We ran r2SCAN+rVV10 on an F atom (bonded to 3 Hf of the surface) of reacted ClF3 (split into ClF (on O) and 2 × F (on Hf)) on bare (-111) surface of monoclinic HfO2 (coverage = 0.76/nm2) (remark: other products may be lower) and found that its min. F-Hf bond length (to surface) is 2.14 Å, its longest F–Hf bond length to the surface is 2.43 Å and its z coordinate relative to the highest non-hydrogen atom of the slab without adsorbate is -0.7 Å.